Simulation summary

formula  symmetry  system  method  mean tensile surface stress (τ_11 + τ_22)/2 [N/m]
Ba3 O11 Te4(01-1)  P-1  top layer O, then O, a half layer of O, Te and Te  r²SCAN  0.2
orthorhombic cesium lead bromide(100)  -  top layer Br, then Cs  r2SCAN+rVV10  0.2
Co1 In5 Y1(100)  P4/mmm  top layer a half layer of In, then YCoIn2  r²SCAN  1.9
Au1 K1 O8 S2(110)  C2/c  top layer K, then 2 O  r²SCAN  0.2
Rb2Pt3S4  Fmmm  (001) surface, ending in Rb over 2 S  r2SCAN+rVV10  0.2
Ca1 N2 Ti1(100)  Pmmn  top layer Ca1 N2 Ti1, then Ca1 N2 Ti1  r²SCAN  2.2
Mg3 S2 Se1(001)  Immm  top layer a half layer of MgSe, then S  r²SCAN  0.7
BaAu5  P6/mmm  (0001) surface, ending in half a plane of Au over BaAu2  r²SCAN  1.4
Bi8 Te3(10-11)  R-3m  top layer Te, then Bi, Bi and Bi  r2SCAN+rVV10  1.0
Hf2Ti3N4  P-3m1  (10-10) surface, ending in Hf (out of HfTiN) over TiN (out of HfTiN) and TiN2  r²SCAN  0.5
orthorhombic nickel germanide(101)  Pnma  top layer Ge, then Ge and 2 Ni  r²SCAN  2.8
Cr4 Ge1 Te8(100)  F-43m  top layer 2 Te, then Cr2Te2  r2SCAN+rVV10  0.6
ammonium heptafluoroprotactinate(100)  P21/c  top layer H, then a half layer of H2F2 and N  r2SCAN+rVV10  0.0
Ba5 Ca1 Te6(10-1)  C2/m  top layer Te, then Ba5CaTe4  r2SCAN+rVV10  0.5
La5 O12 Ti2(11-2)  C2/m  top layer O, then TiO4, O and 5 La  r²SCAN  0.5
B1 Ba2 Ga2 Ir2(001)  C2/m  top layer Ba, then Ga  r²SCAN  0.4